First-principles data

formula  system  method  remark  optical relative permittivity parallel to a  optical dielectric constant along the b axis  optical dielectric constant along the c axis
rocksalt MgO with 2 Mg replaced by Be in a supercell of 16 formula units  one quasirandom supercell, relaxed to zero stress, Cm, pseudocubic axes chosen so that a ≤ b ≤ c  DFT-PBEsol  the same calculation in PBEsol on the r2SCAN+rVV10 structure missed its lab check  3.20  3.20  3.22
rutile TiO2  (111) film strained 25% of the way to the lattice of RhO2, space group C2/m, the ideal rutile cell's axes a ≤ b  PBEsol on r2SCAN+rVV10 geometries  this method missed its lab check; its symmetry isn't settled  7.42  7.42  8.82